Formula	Space group	System	Functional	Remark	Result
V3Mo2	R-3m	(11-20) surface, 8.5 Å film	HSE06	-	computed energy gap 0.00 eV
IrMgSc2	Fm-3m, No. 225	-	sX-LDA	-	density of states within about 0.2 eV of the Fermi energy 0.662 states/eV per atom
Fe4Rh5Zn	P4/mmm, No. 123	-	r²SCAN+rVV10	-	mean atomic volume 13.3 Å3/atom
MgCdZnTe3	Imm2	(100) surface, 8.9 Å film	HSE06	-	computed lowest direct band-gap energy E_dir 2.575 eV
Ir3Sn4	R-3m, No. 166	(10-11) facet, 7.1 Å thick film	r2SCAN	-	nearest-neighbor distance averaged over all atoms 2.668 angstrom; film thickness (nucleus to nucleus) 5.384 angstrom; shortest interatomic distance 2.647 angstrom
AuCo2Sc4	-	(0001)-cut slab, ~14 Å thick, indexed on the ordered crystal's axes	PBEsol	-	lattice parameter a 4.457 angstrom; nearest-neighbor distance averaged over all atoms 2.664 angstrom; distance between the outermost atomic planes 12.70 angstrom
HfSeTe	C2/m	sheet, 3 layers	LDA	-	density of states within about 0.2 eV of the Fermi energy 0.142 states/eV per atom
Cs3Ag2Cl3Br2	Fmmm	Se substituting for Cl (next to 6 Cs), 1 in 9	HSE06	doubtful: the cell isn't fully relaxed	substitutional energy 2.91 eV
AgCl6Cs2Ir	Fm-3m, No. 225	(110) facet, 7.1 Å thick film	PBEsol	-	ionization energy 5.42 eV
F3HgNa	R3c, No. 161	Na_Hg^0 center, 40-atom host supercell	r²SCAN+D4	-	total magnetic moment per cell 1 μB; highest spin magnetic moment among all atomic sites 0.079 μB
Te4Zr5	I4/m, No. 87	Mn_Zr center (12-fold site), 1 out of 15	HSE06	-	substitutional energy 1.11 eV
GeLaRu2Si	I4mm, No. 107	Ge_Si^0 center, 25-atom host supercell	r2SCAN	-	average outward movement of the atoms coordinating the defect site 0.029 angstrom; greatest distance moved by any host atom 0.047 angstrom